Simulation summary

Compound  Space group  Case  Functional  Remark  Conduction-band effective mass [m_e]  experiment
c-boron nitride  -  under biaxial strain of -1% in the (111) plane  GLLB-SC  -  0.39  -
HfSiC₂  P3m1  ε_[11̄00] = +3%, uniaxial  GGA-PBE  -  0.34  -
caesium silver antimony chloride double perovskite  -  under 2 GPa  DFT-LDA  -  0.34  -
zinc telluride (ZnTe)  F4̄3m  -  LAK  -  0.11  electron mass 0.12 m_e (weighted average over directions)
alpha-quartz silicon(IV) oxide  -  under biaxial strain of -1% in the (0001) plane  mBJ  -  0.57  SiO2 (amorphous): electron mass 0.5 m_e (film, tunnelling effective mass, thermally grown thin oxide, Fowler-Nordheim tunnelling)
AlBAs₂  P4̄m2  -  DFT-LDA  doubtful  0.44  -
antifluorite sodium monosulfide  -  -  r2SCAN meta-GGA  -  0.31  -
Sr₂ZnN₂  I4/mmm  -  GGA-PBEsol  -  0.33  -
NbFeSb  F-43m  -  DFT-LDA  -  0.30  -
LiF  Fm-3m  +1.5% uniaxial strain along [001], other dimensions held  WC  -  0.88  -
zinc-blende ZnS  -  ε = +2% along [110], all other strain components zero  GGA-PBEsol  -  0.17  unstrained ZnS (zincblende, F-43m): electron mass 0.3 m_e (298 K)
zinc-blende CdTe  F-43m  -1.5% biaxial strain in the (110) plane  PBEsol+D3  -  0.05  unstrained CdTe (zincblende, F-43m): electron mass 0.096 m_e (298 K)
anatase titanium(IV) oxide  -  under 5 GPa  r2SCAN meta-GGA  -  0.59  TiO2 (anatase, I41/amd) at ambient pressure: electron mass 1 m_e (single crystal)
B2AlN3  Imm2  -  r2SCAN+D4  -  0.40  -
MgZn₂S₃  I4̄m2  -  GGA-PBEsol  -  0.19  -
KNaTe  P4/nmm  -  r2SCAN+D3(BJ)  -  0.25  -